- silicon at a Σ3 (110) twist grain boundary in body-centered cubic molybdenum, substitutional at Mo site, 1.19 solute atoms/nm²: PBEsol + Landauer transport (remark: the same calculation in r2SCAN missed its lab check on pure metals' clean boundaries; may not be converged) specific resistance added to the clean boundary's 0.106 fΩ m², specific resistance 0.847 fΩ m², mean electron reflection probability 50.3 %, Landauer conductance per area 0.5944 ×10¹⁵ S/m²
- high-Σ asymmetric grain boundary in fcc Ir (Σ75, 52.2°, planes (3 $\bar{4}$ 0)/(2 $\bar{1}$1 10)) with interstitial C, MLIP stability rank 19/160 (rank 1 most stable), solute coverage 0.9 atoms/nm²: r²SCAN + Landauer transport (remark: this method missed its lab check on pure metals' clean boundaries) specific resistance added to the clean boundary's 0.025 fΩ m², specific resistance 0.612 fΩ m², mean electron reflection probability (incident from the (3 -4 0) grain) 55.7 %, mean electron reflection probability (incident from the (2 -11 10) grain) 55.0 %, Landauer conductance per area 0.9041 ×10¹⁵ S/m²
- S at the Σ3 (111)[1-10] symmetric tilt grain boundary (coherent twin) in fcc Cu, substituting for Cu, 3.01 solute atoms per nm²: PBEsol + Landauer transport (remark: the same calculation in r2SCAN missed its lab check on pure metals' clean boundaries; the solute hardly binds there; the solute's site lies off the boundary plane; may not be converged) specific resistance added to the clean boundary's 0.339 fΩ m², specific resistance 0.365 fΩ m², mean electron reflection probability 28.9 %, Landauer conductance per area 0.7916 ×10¹⁵ S/m²
- Si substituting for Co at the asymmetric 61.9° grain boundary (1 -5 5)/(-7 -1 1) (Σ17) in fluorite CoSi2, lowest arrangement found, 1.98 antisite atoms per nm²: r²SCAN + Landauer transport (remark: this method missed its lab check on pure metals' clean boundaries; includes any change in the boundary's own structure; a lower structure may exist; may not be converged) specific resistance added to the clean boundary's -1.326 fΩ m²
- S substituting for Ti at the (011) twin boundary in C54 TiSi2, 0.88 solute atoms per nm², with a the shortest axis and c the longest: PBEsol + Landauer transport (remark: the same calculation in r2SCAN missed its lab check on pure metals' clean boundaries; may not be converged) specific resistance added to the clean boundary's 0.335 fΩ m², specific resistance 1.12 fΩ m², mean electron reflection probability 40.6 %, Landauer conductance per area 0.3633 ×10¹⁵ S/m²
- C at the (21$\bar{3}$1) twin GB in Ru (hcp), interstitially segregated, 3.21 solute atoms per square nanometre: r²SCAN + Landauer transport (remark: this method missed its lab check on pure metals' clean boundaries; may not be converged) specific resistance added to the clean boundary's -0.055 fΩ m², specific resistance 0.713 fΩ m², mean electron reflection probability 51.9 %, Landauer conductance per area 0.7285 ×10¹⁵ S/m²
- Ru-for-Ni substitution at the (110) twin boundary of MnP-structure NiSi, solute coverage of 1.47 nm⁻²: r²SCAN + Landauer transport (remark: this method missed its lab check on pure metals' clean boundaries; may not be converged) specific resistance added to the clean boundary's 0.26 fΩ m², specific resistance 1.43 fΩ m², mean electron reflection probability 46.4 %, Landauer conductance per area 0.3246 ×10¹⁵ S/m²
- interstitial O at the Σ7 (321)[-111] symmetric tilt grain boundary in CsCl-type RuAl, solute coverage of 3.0 nm⁻²: PBEsol + Landauer transport (remark: the same calculation in r2SCAN missed its lab check on pure metals' clean boundaries; may not be converged) specific resistance added to the clean boundary's 0.030 fΩ m², specific resistance 1.10 fΩ m², mean electron reflection probability 60.0 %, Landauer conductance per area 0.5472 ×10¹⁵ S/m²
- MoSi$_2$ (C11b structure) with Mo replaced by Ti at the (112)[1$\bar{1}$0] STGB, solute coverage of 4.89 nm⁻²: PBEsol + Landauer transport (remark: the same calculation in r2SCAN missed its lab check on pure metals' clean boundaries; may not be converged; sensitive to the cell, as the crystal has few channels) specific resistance added to the clean boundary's 17.5 fΩ m², specific resistance 31.2 fΩ m², mean electron reflection probability 81.8 %, Landauer conductance per area 0.02624 ×10¹⁵ S/m²
- P in the Σ = 5 (210) symmetric tilt boundary of fcc Rh, tilt axis [001], interstitially segregated, 6.19 solute atoms per square nanometre: LAK + Landauer transport (remark: the same calculation in r2SCAN missed its lab check on pure metals' clean boundaries; may not be converged) specific resistance added to the clean boundary's 0.21 fΩ m², specific resistance 0.512 fΩ m², mean electron reflection probability 54.9 %, Landauer conductance per area 1.072 ×10¹⁵ S/m²
- interstitial hydrogen at the Σ3 (111)[1$\bar{1}$0] symmetric tilt grain boundary in NiAl with the CsCl structure, solute coverage of 7.04 nm⁻²: LAK + Landauer transport (remark: the same calculation in r2SCAN missed its lab check on pure metals' clean boundaries; may not be converged) specific resistance added to the clean boundary's 0.078 fΩ m², specific resistance 0.796 fΩ m², mean electron reflection probability 46.2 %, Landauer conductance per area 0.5801 ×10¹⁵ S/m²
- Ti substituting for Cu at the (211) twin boundary in θ-CuAl2, solute coverage of 1.36 nm⁻²: PBEsol + Landauer transport (remark: the same calculation in r2SCAN missed its lab check on pure metals' clean boundaries; may include another fault beside the boundary; a lower, rearranged form isn't counted; may not be converged) specific resistance added to the clean boundary's 0.143 fΩ m², specific resistance 1.01 fΩ m², mean electron reflection probability 49.9 %, Landauer conductance per area 0.4942 ×10¹⁵ S/m²